{"compound": "gas-phase reaction SnCl3(OSiH3) → SnCl3 + OSiH3", "method": "a collision-limit estimate on ωB97M-V//PBE0-D3(BJ)", "remark": "not checked against measurements", "log10 of an upper bound on the high-pressure rate constant in s⁻¹ (200 °C)": -22.2, "log10 of an upper bound on the high-pressure rate constant in s⁻¹ (300 °C)": -15.1, "log10 of an upper bound on the high-pressure rate constant in s⁻¹ (400 °C)": -10.0}
{"compound": "clean (111) surface of copper", "system": "reaction PhCOOH → C7H5O2* + H* (by C-H scission; PhCOOH = benzoic acid), 0.88 nm² supercell", "method": "r²SCAN+rVV10", "remark": "not checked against measurements", "reaction energy (from the separated reactants to the adsorbed products) [eV]": -0.17}